Calculated properties

- WSe2 monolayer supported on a polar α-In2Se3-like In2S3 monolayer, 2×2 on √3×√3R30°, polar layer lattice-matched by strain, shift on flipping the polar layer from P away from WSe2 to P toward it: rev-vdW-DF2 (remark: not checked against measurements; rough, as the gap is nearly or fully closed) change in the electrostatic potential step (vacuum above minus below) 2.461 V
- ZrSe2 monolayer supported on a polar α-In2Se3-like Al2Se3 monolayer, 1×1 overlayer on a 1×1 polar layer strained to match it, going from the state polarized away from ZrSe2 to the state polarized toward it: rev-vdW-DF2 (remark: not checked against measurements; rough, as the gap is nearly or fully closed) change in the electrostatic potential step (vacuum above minus below) 3.076 V, change in the valence band offset (ZrSe2's edge minus the polar layer's) -1.370 eV, change in the conduction band offset (ZrSe2's edge minus the polar layer's) -1.331 eV, change in the mean electrostatic potential at ZrSe2's atoms relative to the polar layer's 1.357 V